First-principles data

| Formula | Space group | Case | Theory | Remark | Result |
|---|---|---|---|---|---|
| ScTeCl | Pmmn | - | rev-vdW-DF2 | - | formation energy -1.7 eV/atom |
| TaMoWReSe8 | Pmm2 | - | HSEsol+SOC | - | density of states within about 0.4 eV of the Fermi level 0.273 states/eV per atom |
| Mg3Al2S5Se | R3 | - | r²SCANh | - | computed smallest direct gap 3.950 eV |
| ordered Ba0.5Sr0.5GaF5 | Imm2 | - | DFT-HSE06 | - | computed band gap 7.5 eV |
| Pb2SnTiO6 | Fm-3m | - | DFT-PBEsol | - | formation energy -1.9 eV/atom |
| Pt6Mn5Cu | C2/m | - | DFT-PBEsol | not the ground state; without LO-TO splitting | highest zone-center phonon frequency 271 cm-1 |
| ordered InTe0.5Se0.5 | - | two-dimensional crystal | DFT-PBEsol | doubtful | ionization energy 5.6 eV |
| Au4CuGa | Cmmm | - | r²SCAN+rVV10 | - | density of states within about 0.2 eV of the Fermi level 0.302 states/eV per atom |
| CaNi2AlIn | I-4m2 | - | BEEF-vdW | - | density of states within about 0.2 eV of the Fermi level 0.622 states/eV per atom |
| Nb8Cu | I4/mmm | - | BLYP | - | density of states within about 0.2 eV of the Fermi level 1.059 states/eV per atom |
| ordered Ga0.625Al0.375Te0.125Se0.875 | P3m1 | - | HSE06+D3 | - | computed smallest direct gap 1.371 eV |
| Hf2TiS4Se2 | Cm | under biaxial strain of +0.5% in the (001) plane | HSE06+D3 | - | computed smallest direct gap 1.174 eV; energy relative to the unstrained cell 0.424 meV/atom; mean in-plane stress, positive in tension 0.796 GPa |
| La2S2HF | P-6m2 | - | DFT-r2SCAN | - | bulk modulus 88 GPa |
| ordered In0.25Ga0.5Al0.25As | Pm | uniaxially strained by +0.75% along [100] | DFT-r2SCAN | - | lattice constant a 7.125 Å; lattice constant b 4.080 Å; lattice constant c 7.089 Å; density 4.973 g/cm³; mean distance to the nearest neighbour 2.478 Å; shortest distance from Ga to its first shell of neighbours 2.438 Å |
| Hf2CBi | P63/mmc | - | DFT-HSE06 | - | lowest optical phonon at the zone centre (negative if imaginary) 50.72 cm⁻¹ |
| FePt6Pd | Pmm2 | - | OFR2 | doubtful: it includes the strain energy of another functional's geometry | formation energy 0.0 eV/atom |
| RbNa2MnO4 | I-4 | in the unit cell of RbNa2ReO4 | DFT-PBEsol | doubtful | mean electron effective mass 2.57 m_e |
| B2 VRu | Pm-3m | -1.2% uniaxial strain along [111] | SCAN | - | density of states within about 0.2 eV of the Fermi level 1.489 states/eV per atom; mean Fermi velocity 3.284 10⁵ m/s; energy relative to the unstrained cell 0.986 meV/atom; uniaxial stress, positive in tension -2.629 GPa |
| KCuBi2O2Se2 | P-4m2 | - | DFT-HSE06 | - | density 7.328 g/cm³; mean distance to the nearest neighbour 2.613 Å; lattice constant a 4.082 Å; lattice constant c 9.664 Å; mean distance from the K site to its 8 nearest neighbours 2.879 Å |
| In3Al3P2As4 | P3m1 | under biaxial strain of +1.5% in the (0001) plane | SevenNet-l3i5 (machine-learned potential) | - | energy relative to the unstrained cell 4.191 meV/atom; mean in-plane stress, positive in tension 1.729 GPa |
| ordered Sr0.5Ca0.5CuO2 | I4/mmm | - | r²SCAN+SOC | - | density of states within about 0.2 eV of the Fermi level 0.184 states/eV per atom |
| CdHg2SSe2 | Imm2 | - | DFT-PBEsol | - | volume 28 Å³/atom |
| H2GaCl5 | P1 | - | PBEsol+D3(BJ) | doubtful: it includes the strain energy of another functional's geometry | formation energy -0.9 eV/atom |
| Cs2PbF2Cl4 | I4/mmm | - | PBEsol+D3 | doubtful | hole mass (harmonic mean over directions) 1.232 m_e |